{"compound": "RbPaTe3", "space_group": "P63/mmc", "method": "r2SCAN+rVV10", "remark": "elastically unstable", "density [g/cm³]": 5.66}
{"compound": "Au2InAsSe4", "space_group": "P1", "method": "r2SCAN+rVV10 shifted to the HSE06 gap", "refractive index at long wavelengths": 3.35, "electronic permittivity": 11.2, "refractive index at 589 nm": 4.38, "birefringence at long wavelengths": 0.506, "birefringence at 589 nm": 0.957, "onset of direct absorption at 1 per μm [eV]": 1.54}
{"compound": "C20H18CdN2O10", "space_group": "P-1", "method": "r2SCAN+rVV10", "elastic constant (C24) [GPa]": 2.4, "elastic constant (C25) [GPa]": -1.0, "elastic constant (C26) [GPa]": -5.2, "elastic constant (C34) [GPa]": 1.1, "elastic constant (C35) [GPa]": 0.2, "elastic constant (C36) [GPa]": -6.8}
{"compound": "NiPdTe4", "space_group": "P2/m", "method": "r2SCAN+rVV10", "elastic constant (C11) [GPa]": 64.1, "elastic constant (C12) [GPa]": 35.8, "elastic constant (C13) [GPa]": 34.6, "elastic constant (C22) [GPa]": 132, "elastic constant (C23) [GPa]": 50.9, "elastic constant (C33) [GPa]": 133}
{"compound": "Mg5In6", "space_group": "P-1", "method": "r²SCAN", "elastic constant (C11) [GPa]": 63.5, "elastic constant (C12) [GPa]": 31.3, "elastic constant (C13) [GPa]": 36.6, "elastic constant (C22) [GPa]": 73.2, "elastic constant (C23) [GPa]": 31.3, "elastic constant (C33) [GPa]": 65.8}
{"compound": "La6GeS4", "space_group": "Cmcm", "method": "r2SCAN+rVV10", "plasma frequency [eV]": 2.51, "rms Fermi velocity [×10⁵ m/s]": 3.20, "resistivity times mean free path [×10⁻¹⁶ Ω m²]": 28.0, "lowest plasma frequency [eV]": 1.65, "highest plasma frequency [eV]": 3.03, "resistivity times mean free path along best axis [×10⁻¹⁶ Ω m²]": 22.2}
{"compound": "TlAgVI6", "space_group": "C2", "method": "r2SCAN+U+rVV10", "field gradient Vzz (Tl) [×10²¹ V/m²]": 3.96, "field gradient's asymmetry (Tl)": 0.76, "field gradient Vzz (Ag) [×10²¹ V/m²]": -1.48, "field gradient's asymmetry (Ag)": 0.09, "field gradient Vzz (V) [×10²¹ V/m²]": -7.32, "field gradient's asymmetry (V)": 0.15}
{"compound": "FeV2O6", "space_group": "C2/c", "method": "r2SCAN+U", "mean Bader charge (Fe) [e]": 1.60, "mean Bader charge (V) [e]": 2.31, "mean Bader charge (O) [e]": -1.04}
{"compound": "Hg2RhF8", "space_group": "P-1", "method": "r²SCAN", "effective density of valence states at 300 K [per cm³]": 2.2e+21, "distance to the next valence band of its spin [eV]": 0.14, "distance to the valence top of the other spin [eV]": 0.28}
{"compound": "Pa2UO7", "space_group": "R-3m", "method": "r²SCAN", "formation energy [eV per atom]": -3.79}
{"compound": "La3CuSiS7", "space_group": "P63", "method": "r²SCAN", "field gradient Vzz (La) [×10²¹ V/m²]": -8.78, "field gradient's asymmetry (La)": 0.93, "quadrupole coupling size (La) [MHz]": 43.7, "highest NQR line (La) [MHz]": 8.49, "field gradient Vzz (Cu) [×10²¹ V/m²]": 7.91, "field gradient's asymmetry (Cu)": 0.00}
{"compound": "Ba3Sr3Sb4As2", "space_group": "P-62m", "method": "r2SCAN+rVV10 shifted to the HSE06 gap", "refractive index at long wavelengths": 3.08, "electronic permittivity": 9.47, "birefringence at long wavelengths": 1.268, "birefringence at 589 nm": 0.668, "onset of direct absorption at 1 per μm [eV]": 1.41, "theoretical onset above band gap [eV]": 0.89}
{"compound": "CuTa2O6", "space_group": "C2/m", "method": "HSE06", "sizes of the largest moments within atomic spheres (Cu) [μB]": 0.77}
{"compound": "Y3Ir2PtIn2Sn", "space_group": "Amm2", "method": "r²SCAN", "mean interband ε2 from 800 to 2500 nm": 28}
{"compound": "RbScO2", "space_group": "R-3m", "method": "r²SCAN", "electron density of states mass [m_e]": 1.5, "effective density of conduction states at 300 K [per cm³]": 4.5e+19, "distance to the next conduction band [eV]": 2.05, "hole mass [m_e]": 2.0, "hole density of states mass [m_e]": 7.9, "effective density of valence states at 300 K [per cm³]": 5.6e+20}
{"compound": "HfTi2Ni3PdAs4", "space_group": "Pm", "method": "r²SCAN", "shear modulus [GPa]": 65.2, "Young's modulus [GPa]": 170, "Poisson ratio": 0.31, "density [g/cm³]": 8.33, "hydrostatic bulk modulus [GPa]": 146, "universal anisotropy index": 0.13}
{"compound": "AcNiF6", "space_group": "C2/m", "method": "r2SCAN+U", "electrons per atom (filled shells, Ni 3d)": 7.9, "band centre from the valence band top (filled shells, Ni 3d) [eV]": -3.42, "electrons per atom (filled shells, Ac 6d)": 0.8, "band centre from the valence band top (filled shells, Ac 6d) [eV]": -3.55, "electrons per atom (filled shells, Ac 5f)": 0.3, "band centre from the valence band top (filled shells, Ac 5f) [eV]": -3.18}
{"compound": "Tl2BiAsTe4", "space_group": "P2/m", "method": "r2SCAN+rVV10", "mean Bader charge (Tl) [e]": 0.43, "mean Bader charge (Bi) [e]": 0.79, "mean Bader charge (As) [e]": 0.29, "mean Bader charge (Te) [e]": -0.48}
{"compound": "Rb2MnGeBr6", "space_group": "Fm-3m", "method": "HSE06", "theoretical least direct gap [eV]": 2.84}
{"compound": "ScHf2Fe", "space_group": "Cmcm", "method": "r²SCAN", "net magnetic moment [μB per atom]": 0.00}
{"compound": "Pd3Bi2Sb2", "space_group": "C2/m", "method": "r²SCAN", "electrons per atom (filled shells, Pd 4d)": 9.3, "band centre from the Fermi level (filled shells, Pd 4d) [eV]": -3.26, "electrons per atom (filled shells, Bi 6s)": 1.9, "band centre from the Fermi level (filled shells, Bi 6s) [eV]": -10.90, "electrons per atom (filled shells, Bi 6p)": 3.0, "band centre from the Fermi level (filled shells, Bi 6p) [eV]": -3.17}
{"compound": "GdBiO4", "space_group": "C2/c", "method": "r²SCAN", "elastic constant (C44) [GPa]": 52.3, "elastic constant (C55) [GPa]": 79.0, "elastic constant (C66) [GPa]": 49.8, "elastic constant (C15) [GPa]": 7.7, "elastic constant (C25) [GPa]": -4.0, "elastic constant (C35) [GPa]": -27.8}
{"compound": "Sc7Zr5", "space_group": "Cm", "method": "r²SCAN", "states at the Fermi level per eV per atom of its element (Sc 3d)": 0.95, "states at the Fermi level per eV per atom of its element (Zr 4d)": 0.97}
{"compound": "MgPuO4", "space_group": "P21/c", "method": "r2SCAN+U", "theoretical band gap [eV]": 1.08}